Computed values

| Formula | Space group | System | Theory | Remark | Result |
|---|---|---|---|---|---|
| Cu2Te | C2/m | neutral Te interstitial, 24-atom cell | rVV10 | - | N(E) within ~0.4 eV of EF 0.329 states/eV per atom |
| PdAu₇ | No. 225 | Pt atom occupying a Pd lattice site, substitution level 1/4 | HSE06 | - | N(E) within ~0.4 eV of EF 0.217 states/eV per atom |
| rock-salt indium monoselenide | - | W atom occupying an In lattice site, substitution level 1/16 | MS1 | - | N(E) within ~0.4 eV of EF 0.372 states/eV per atom |
| Co₃Ni₃Cu₄ | No. 156 | Ir atom occupying a Co lattice site (next to 9 Co and 3 Cu), with 11.1% iridium | PBEsol | - | N(E) within ~0.4 eV of EF 0.894 states/eV per atom; electron spin polarization in an energy window around EF -37.12 %; net spin magnetisation per cell 16.67 μB; largest single-site spin moment (m_max) 1.718 μB |
| Hf₃PdNiAuAl₃ | No. 143 | neutral Hf-on-Al antisite, 27-site supercell | HSE06 | - | N(E) within ~0.4 eV of EF 0.381 states/eV per atom |
| Sc₃Ag₃InSe₈ | No. 166 | - | r2SCAN | - | N(E) within ~0.4 eV of EF 0.426 states/eV per atom |
| Sn₄Si₂Ge₅N | No. 1 | pair arrangement: intermediate | r2SCAN | - | N(E) within ~0.4 eV of EF 0.199 states/eV per atom |
| CoNiCu5 | I4mm | Fe substituting for Ni, 1 in 5 | r2SCAN | - | N(E) within ~0.4 eV of EF 0.504 states/eV per atom; electron spin polarization in an energy window around EF -41.58 %; net spin magnetisation per cell 14.18 μB; largest single-site spin moment (m_max) 3.056 μB |
| CaRuGa2 | R-3m | - | r2SCAN | - | N(E) within ~0.4 eV of EF 0.454 states/eV per atom |
| Ca₃YAu₄ | No. 229 | neutral Au-on-Ca antisite, 32-site supercell | r2SCAN+rVV10 | - | N(E) within ~0.4 eV of EF 0.584 states/eV per atom |
| Pt₃In₂ | No. 194 | - | SG4 | - | N(E) within ~0.4 eV of EF 0.234 states/eV per atom |
| BaAg10Zn2 | P-1 | neutral H interstitial, 26-atom cell | r2SCAN+SOC | - | N(E) within ~0.4 eV of EF 0.292 states/eV per atom |
| ZrCu₂Ga | No. 194 | - | r2SCAN+SOC | - | N(E) within ~0.4 eV of EF 0.408 states/eV per atom |
| TaWN | No. 129 | Nb atom occupying a Ta lattice site, substitution level 1/8 | r2SCAN | - | N(E) within ~0.4 eV of EF 0.251 states/eV per atom |
| La7Ac | Fm-3m | - | r2SCAN | - | N(E) within ~0.4 eV of EF 1.572 states/eV per atom; Hill shear modulus 11.64 GPa; VRH-averaged elastic modulus E 29.88 GPa; C11 31.82 GPa; C12 18.61 GPa; C44 17.00 GPa |
| Zr3CoAl3Sn2 | P31m | neutral Co-on-Sn antisite, 27-atom cell | r2SCAN | - | N(E) within ~0.4 eV of EF 0.470 states/eV per atom; electron spin polarization in an energy window around EF 14.88 %; net spin magnetisation per cell 4.734 μB; largest single-site spin moment (m_max) 1.225 μB |
| Au₂ZnGa₂ | No. 194 | Ag atom occupying an Au lattice site, substitution level 1/12 | r2SCAN | - | N(E) within ~0.4 eV of EF 0.345 states/eV per atom |
| Sc₃NiGa₃Si₂ | No. 157 | neutral missing Si atom, 27-site supercell | r2SCAN | - | N(E) within ~0.4 eV of EF 0.410 states/eV per atom |
| Ti₃CrPt₁₂ | No. 123 | neutral missing Pt atom (site 3 of 5), 32-site supercell | PBEsol | - | N(E) within ~0.4 eV of EF 0.630 states/eV per atom; electron spin polarization in an energy window around EF 36.64 %; net spin magnetisation per cell 6.593 μB; largest single-site spin moment (m_max) 3.151 μB |
| Ta₃S₂ | No. 139 | - | SOGGA | - | N(E) within ~0.4 eV of EF 0.524 states/eV per atom |
| NiCu₈ | No. 139 | - | vdW-DF3-opt1 | - | N(E) within ~0.4 eV of EF 0.361 states/eV per atom |
| ScNi₂Ga | No. 225 | Li atom occupying a Sc lattice site, substitution level 1/8 | TM | - | N(E) within ~0.4 eV of EF 0.668 states/eV per atom |
| rock-salt InAs | Fm-3m | Pb substituting for In, 1 in 16 | HSE06 | - | N(E) within ~0.4 eV of EF 0.478 states/eV per atom |
| Au2Sn3 | P63/mmc | - | LDA | doubtful | N(E) within ~0.4 eV of EF 0.400 states/eV per atom |